PBE0-D3(BJ) predicts that the gas-phase reaction CrCp2 + HF → CrCpF + CpH (remark: not checked against measurements; a ground state's spin is unsure) has a ΔH_298K for the reaction of 44.5 kJ/mol and a ΔS of reaction at T = 298 K and p = 1 bar of 60 J/(mol K).

CCSD(T)//ωB97X-D3(BJ) gives the protonolysis reaction SiH<sub>3</sub>N(CH<sub>3</sub>)<sub>2</sub>(g) + HCl(g) → SiH<sub>2</sub>ClN(CH<sub>3</sub>)<sub>2</sub>(g) + H<sub>2</sub>(g) a 298 K reaction enthalpy of -100.3 kJ/mol.

ωB97M-V//PBE0-D3(BJ) gives the gas-phase reaction Rh(iPr-amd)(C2H4)2 + NH3 → Rh(NH2)(C2H4)2 + HiPr-amd (iPr-amd: N,N'-diisopropylacetamidinato) (remark: not checked against measurements) a ΔH_298K for the reaction of 124.1 kJ/mol, a Gibbs energy change on reaction at 298 K and 1 bar of 105 kJ/mol, a Gibbs energy change on reaction at 500 K and 1 bar of 92 kJ/mol and a Gibbs energy change on reaction at 700 K and 1 bar of 78 kJ/mol.

ωB97M(2)//PBE0-D3(BJ) gives the gas-phase reaction PdCp(allyl) + NH3 → PdCp(NH2) + propene (remark: not checked against measurements; a ground state's spin is unsure) a ΔH_298K for the reaction of 165.5 kJ/mol.

PBE0-D3(BJ)//ωB97X-D3(BJ) predicts that the gas-phase oxidative addition of NH<sub>3</sub> to Ru(CO)<sub>3</sub> to form RuH(NH<sub>2</sub>)(CO)<sub>3</sub> (remark: the same calculation in ωB97M-V missed its lab check on transition metals' reaction enthalpies) has a 298 K reaction enthalpy of -115.9 kJ/mol.

ωB97M(2)//PBE0-D3(BJ) predicts that the gas-phase reaction Al(C2H5)3 → AlH(C2H5)2 + C2H4 (remark: the same calculation in ωB97M-V missed its lab check) has a ΔH_298K of reaction of 120.1 kJ/mol.

CCSD(T)//ωB97X-D3(BJ) gives the gas-phase reaction HCl + Si(NH2)3 → H + SiCl(NH2)3 (second reactant: a molecular model of a K centre, which is a threefold Si with an unpaired electron; surface modeled: silicon nitride) (remark: not checked against measurements) a 298 K reaction enthalpy of -70.7 kJ/mol.

PW6B95-D3(BJ)//ωB97X-D3(BJ) predicts that the abstraction Zn(C<sub>2</sub>H<sub>5</sub>)<sub>2</sub>(g) + CH<sub>3</sub>(g) → Zn(CH<sub>3</sub>CH)(C<sub>2</sub>H<sub>5</sub>)(g) + CH<sub>4</sub>(g) has a 298 K reaction enthalpy of -45.8 kJ/mol.

ωB97M(2)//PBE0-D3(BJ) predicts that the gas-phase reaction ZrCl3(NHtBu) → ZrCl3(NH2) + Me2C=CH2 (remark: not checked against measurements) has a ΔH_298K for the reaction of 83.5 kJ/mol.

ωB97M-V//ωB97X-D3(BJ) gives the gas-phase ligand exchange Ru(acac)2(CO)2 + Si2H6 → RuH(acac)(CO)2 + CH3C(O)CHC(CH3)OSiH2SiH3 (acac: acetylacetonate) (remark: not checked against measurements) a 298 K reaction enthalpy of 30.4 kJ/mol, a Δ<sub>r</sub>G(100 °C, 1 bar) of 14.5 kJ/mol, a Δ<sub>r</sub>G(200 °C, 1 bar) of 9.9 kJ/mol, a Δ<sub>r</sub>G(300 °C, 1 bar) of 5.3 kJ/mol and a Δ<sub>r</sub>G(400 °C, 1 bar) of 0.6 kJ/mol.

ωB97M-V//ωB97X-D3(BJ) predicts that the abstraction WF<sub>6</sub>(g) + SiCl<sub>3</sub>(g) → WF<sub>5</sub>(g) + SiCl<sub>3</sub>F(g) (remark: this method missed its lab check on transition metals' reaction enthalpies; strong spin-orbit coupling is left out) has a 298 K reaction enthalpy of -158.9 kJ/mol, a Δ<sub>r</sub>G(100 °C, 1 bar) of -171.2 kJ/mol, a Δ<sub>r</sub>G(200 °C, 1 bar) of -174.0 kJ/mol, a Δ<sub>r</sub>G(300 °C, 1 bar) of -176.8 kJ/mol and a Δ<sub>r</sub>G(400 °C, 1 bar) of -179.4 kJ/mol.

ωB97M-V//PBE0-D3(BJ) gives the gas-phase reaction SiF2 → SiF + F a ΔH_298K of reaction of 647.5 kJ/mol.